Relaxed structures from a DFT study of gaseous YCl2(OSiMe3); name: dichloro(trimethylsiloxo)yttrium

They can include metastable forms and fragments. An ion may have rearranged or come apart. Learned potentials proposed many of the starting structures.

The neutral form of YCl2(OSiMe3) (3 C, 2 Cl, 9 H, 1 O, 1 Si and 1 Y atoms, singlet), relaxed in ωB97X-D3(BJ):
17
pbc="F F F"
Y 2.276 1.16 2.026
Cl 2.101 3.52 2.708
Cl 4.08 -0.347 2.763
C -0.551 -1.951 0.133
Si -0.272 -0.142 -0.235
C -1.853 0.821 0.02
C 0.338 0.074 -1.987
O 0.879 0.438 0.799
H 0.38 -2.528 0.006
H -1.309 -2.38 -0.543
H -0.902 -2.097 1.168
H -2.646 0.465 -0.658
H -2.221 0.713 1.054
H -1.697 1.894 -0.174
H 0.517 1.138 -2.217
H -0.401 -0.305 -2.712
H 1.28 -0.475 -2.15

The cation of YCl2(OSiMe3) (3 C, 2 Cl, 9 H, 1 O, 1 Si and 1 Y atoms, charge +1, doublet), relaxed in ωB97X-D3(BJ):
17
pbc="F F F"
Y 2.531 0.32 1.968
Cl 2.138 2.669 1.542
Cl 4.101 -0.707 0.469
C -1.649 -1.608 0.064
Si -0.197 -0.481 0.074
C -1.235 1.458 0.312
C 0.692 -0.141 -1.501
O 0.684 -0.452 1.395
H -1.269 -2.633 -0.097
H -2.342 -1.37 -0.757
H -2.189 -1.593 1.022
H -1.77 1.474 -0.644
H -1.819 1.244 1.214
H -0.351 2.1 0.422
H 1.325 0.756 -1.432
H -0.003 -0.032 -2.347
H 1.354 -1.003 -1.702

The anion of YCl2(OSiMe3) (3 C, 2 Cl, 9 H, 1 O, 1 Si and 1 Y atoms, charge -1, doublet), relaxed in ωB97X-D3(BJ):
17
pbc="F F F"
Y 1.593 1.87 2.146
Cl 1.092 4.033 0.95
Cl 3.958 1.064 1.807
C -0.064 -2.127 0.19
Si -0.283 -0.263 0.087
C -2.115 0.108 -0.111
C 0.619 0.359 -1.439
O 0.295 0.449 1.42
H 1.004 -2.382 0.29
H -0.456 -2.633 -0.709
H -0.59 -2.532 1.07
H -2.538 -0.377 -1.007
H -2.677 -0.245 0.77
H -2.276 1.195 -0.199
H 0.505 1.452 -1.535
H 0.234 -0.11 -2.361
H 1.697 0.141 -1.367
